DFT results

orthorhombic Mn2O3F in #63 was studied in r2SCAN+U, where its mean Mn Bader volume equals 7.2 Å³, its mean O Bader volume equals 11.6 Å³ and its mean F Bader volume equals 10.7 Å³. tetragonal Mg4CuAg3 in #123 was studied in DFT (r2SCAN), where its unscreened Drude plasma energy equals 8.37 eV, its minimum Drude plasma frequency over polarization directions equals 8.20 eV, its lowest plasmon energy equals 8.76 eV, its plasmonic FOM (−Re ε/Im ε) at 633 nm equals 0.62, its solar absorptivity of the opaque material equals 18 % and its visible light transmittance of a 10 nm film equals 20 %. Within DFT (r2SCAN), tetragonal Ti2WGa in #123 is found to have a 3d-projected electron count per Ti site in the occupied bands of 2.9, a normalized first moment of the occupied Ti 3d projected density of states about EF of -1.60 eV, a 5d-projected electron count per W site in the occupied bands of 5.1, a normalized first moment of the occupied W 5d projected density of states about EF of -1.81 eV, a 4s-projected electron count per Ga site in the occupied bands of 1.2 and a normalized first moment of the occupied Ga 4s projected density of states about EF of -6.77 eV. triclinic ScPSe2S2 in #2 was studied in r2SCAN with spin–orbit coupling, where its valence-band spin splitting equals 0.00 meV, its VB spin-splitting coefficient α equals 0.00 eV Å, its spin splitting of the conduction band equals 0.00 meV and its conduction-band spin-splitting coefficient α equals 0.00 eV Å.